Within RPBE//rev-vdW-DF2, CH3C(O)2CC(CH2)O adsorbed on Rh(211) (remark: the same calculation in rev-vdW-DF2 missed its lab check) is found to have a formation energy relative to CH4(g), H2O(g) and H2(g) of 8.36 eV.

Within RPBE//rev-vdW-DF2, Al(Me-amd)(CH3) adsorbed on Ru(0001) (Me-amd: N,N'-dimethylacetamidinate) (remark: the same calculation in rev-vdW-DF2 missed its lab check) is found to have an E_form using solid Al and CH4, NH3 and H2 gases as references of 4.43 eV.

Within rev-vdW-DF2, atomic Cu adsorbed on Al-terminated θ-CuAl2(001) precovered with 4.1 CH3 per nm² (1.46 nm² surface supercell) (remark: this method missed its lab check on clean surfaces; the surface itself rearranges; an adsorbed atom has sunk below the surface) is found to have a formation energy relative to Cu(s) of -0.09 eV and an adsorption energy penalty vs. the clean surface (positive = weaker binding) of -0.49 eV.

interstitial Cl in amorphous In-Ga-Zn oxide (In:Ga:Zn = 3:1:1) (at a site where it rests at charge -1 as a chloride ion, with Cl bonded to In at 2.56 Å, Zn at 2.85 Å, In at 2.93 Å, Fermi level at the conduction band minimum, against ½Cl2) was studied in HSE06 (relaxed in HSE06) (remark: a learned potential made the glass; not checked against measurements; one site in one model; includes a lasting rearrangement of the glass), where its energy of formation for charge state -1 equals -0.39 eV.

SiN(CH3)2 adsorbed on Si-terminated ZrSi2(021) (axes c < a < b) was studied in r²SCAN+rVV10//rev-vdW-DF2 (remark: the same calculation in rev-vdW-DF2 missed its lab check), where its E_f (vs. CH4(g), NH3(g), SiH4(g), H2(g)) equals 0.60 eV.

Within rev-vdW-DF2, BHOC(CH3)(CHC(CH3)(O)) adsorbed on Ir(211) (remark: this method missed its lab check) is found to have an E_f (vs. BH3(g), H2O(g), CH4(g), H2(g)) of 1.04 eV.

Within HSE06, interstitial H in amorphous In-Ga-Zn oxide (In:Ga:Zn = 2:2:1) (mean over 3 sites with 1 In + 1 Zn around the hydroxyl's O, Fermi level at the conduction band minimum, against ½H2) (remark: a learned potential made the glass; not checked against measurements) is found to have an energy of formation for charge state +1 of -0.84 eV.

Within rev-vdW-DF2, CH3NHCH adsorbate on Ni-terminated δ-Ni2Si(100) (lattice axes b < a < c) (remark: this method missed its lab check) is found to have a formation energy relative to CH4(g), NH3(g) and H2(g) of 1.76 eV.

Within RPBE//rev-vdW-DF2, HCO adsorbed on Si-terminated tetragonal WSi2(112) (remark: the same calculation in rev-vdW-DF2 missed its lab check) is found to have a formation energy relative to CH4(g), H2O(g) and H2(g) of 1.89 eV.

adsorbed SiFI2 on the Si termination of C49-TiSi2(021) (indexed with a < c < b) was studied in optB88-vdW//rev-vdW-DF2 (remark: the same calculation in rev-vdW-DF2 missed its lab check; some starts fell apart, so it may be short-lived), where its E_f (vs. HF(g), SiH4(g), HI(g), H2(g)) equals -3.65 eV.

one added water molecule (whole or as two hydroxyls) in amorphous In-Ga-Zn oxide (In:Ga:Zn = 4:1:1) (at a site beside a void where it rests at charge 0 as two hydroxyls, with O bonded to Ga at 1.86 Å, In at 2.19 Å, and O bonded to Zn at 2.10 Å, In at 2.25 Å, In at 2.27 Å, Fermi level at the conduction band minimum, against water vapour) was studied in HSE06 (remark: a learned potential made the glass; not checked against measurements, and a related check on crystals missed; without dispersion; one site in one model), where its energy of formation for charge state 0 equals -0.75 eV.

O-vacancy defect near the interface of an amorphous HfO2 film on amorphous In2O3 (0.3 Å from interface 2 in a-In2O3, coordinated by 2 Hf and 2 In, E_F at the a-In2O3 VBM, chemical potential referenced to O2 molecules) was studied in HSE06 (remark: one site in one model; the defect moves or rebonds away from this site; not converged with the cell's size; a lower structure may be missing; not checked against measurements), where its formation energy for a defect charge of +2 equals -2.64 eV.

Within r2SCAN, an interstitial N2 molecule in amorphous InGaZnO4 of low density (4.75 g/cm³) (at a site beside a void where it rests at charge 0 as an N2 molecule, with N bonded to no metal, and N bonded to no metal, Fermi level at the conduction band minimum, against N2 gas) (remark: a learned potential made the glass; not checked against measurements; without dispersion; one site in one model) is found to have an energy of formation for charge state 0 of -0.17 eV.

adsorbed SiN on Al/Ni-terminated NiAl(110) was studied in RPBE//rev-vdW-DF2 (remark: the same calculation in rev-vdW-DF2 missed its lab check), where its formation energy relative to NH3(g), SiH4(g) and H2(g) equals 0.78 eV.

MoI2 adsorbed on the Mo(110) surface was studied in optB88-vdW//rev-vdW-DF2 (remark: the same calculation in rev-vdW-DF2 missed its lab check; a bond is so stretched that an adsorbate may be little more than its pieces; some starts fell apart, so it may be short-lived), where its formation energy relative to Mo(s), HI(g) and H2(g) equals -4.08 eV.

O-vacancy defect near the interface of an amorphous Al2O3 film on amorphous InGaZn4O7 (1.4 Å from interface 2 in a-InGaZn4O7, coordinated by 2 In and 2 Zn, E_F at the a-InGaZn4O7 VBM, chemical potential referenced to O2 molecules) was studied in r2SCAN (remark: one site in one model; not converged with the cell's size; a lower structure may be missing; not checked against measurements), where its formation energy for a defect charge of +2 equals 1.39 eV.

Within r²SCAN+rVV10//rev-vdW-DF2, IrH(PF3)3 adsorbed on Si-terminated IrSi(011) (axes b < a < c) (remark: the same calculation in rev-vdW-DF2 missed its lab check) is found to have an E_form using solid Ir and HF, PH3 and H2 gases as references of -8.96 eV.

Within rev-vdW-DF2, CNH adsorbed on the Pt(111) surface (remark: this method missed its lab check) is found to have a formation energy relative to CH4(g), NH3(g) and H2(g) of 1.62 eV.

CHCC adsorbed on Si-terminated CoSi2(111) precovered with 8.1 O per nm² (1.12 nm² cell) was studied in optB88-vdW//rev-vdW-DF2 (remark: the same calculation in rev-vdW-DF2 missed its lab check on clean surfaces; the surface itself rearranges; the layer rearranges into a lower form than its reference; an adsorbed state may be short-lived; the layer has a lower arrangement that the search missed; the search may have missed a lower arrangement of the layer; may include a further rebuilding of the surface), where its reaction energy of formation from gaseous CH4 and gaseous H2 equals 3.81 eV and its adsorption energy penalty vs. the clean surface (positive = weaker binding) equals -1.36 eV.

one added water molecule (whole or as two hydroxyls) in amorphous Ga-Zn oxide (Ga:Zn = 1:2) (at a site beside a void where it rests at charge 0 as two hydroxyls, with O bonded to Ga at 1.87 Å, Zn at 1.98 Å, and O bonded to Zn at 1.95 Å, Zn at 2.03 Å, Zn at 2.05 Å, Fermi level at the conduction band minimum, against water vapour) was studied in HSE06 (relaxed in HSE06) (remark: a learned potential made the glass; not checked against measurements, and a related check on crystals missed; without dispersion; one site in one model; includes a lasting rearrangement of the glass), where its energy of formation for charge state 0 equals -1.73 eV.

cyclo[CCCHCHCH] adsorbed on Al/Sc-terminated Al3Sc(111) precovered with 13.8 Al per nm² (1.16 nm² surface supercell) was studied in optB88-vdW//rev-vdW-DF2 (remark: the same calculation in rev-vdW-DF2 missed its lab check on clean surfaces; the surface itself rearranges; an adsorbed state may be short-lived), where its reaction energy of formation from gaseous CH4 and gaseous H2 equals 5.53 eV and its adsorption energy penalty vs. the clean surface (positive = weaker binding) equals 0.40 eV.

adsorbed SiH on Ni/Si-terminated NiSi(111) was studied in RPBE//rev-vdW-DF2 (remark: the same calculation in rev-vdW-DF2 missed its lab check), where its reaction energy of formation from gaseous SiH4 and gaseous H2 equals -0.75 eV.

one added water molecule (whole or as two hydroxyls) in amorphous In-Zn oxide (In:Zn = 1:2) (at a site beside a void where it rests at charge 0 as two hydroxyls, with O bonded to Zn at 1.96 Å, Zn at 1.99 Å, In at 2.21 Å, and O bonded to Zn at 1.95 Å, Zn at 2.11 Å, Fermi level at the conduction band minimum, against water vapour) was studied in r2SCAN (remark: a learned potential made the glass; not checked against measurements, and a related check on crystals missed; without dispersion; one site in one model), where its energy of formation for charge state 0 equals -0.96 eV.

Within HISS, an O vacancy near the interface of Al2O3 on GaN(0001) (3.6 Å into the amorphous Al2O3 from interface 1, the Ga face, (0001), of GaN against Al2O3, at a site bonded to 3 Al, Fermi level at the VBM of GaN, against O2 molecules) (remark: one site in one model; a lower structure may be missing; not checked against measurements) is found to have a formation energy for a defect charge of +2 of 0.25 eV.